Computed values

GaInPt (F-43m), (110) facet, 11.1 Å film by PBEsol → work function 4.45 eV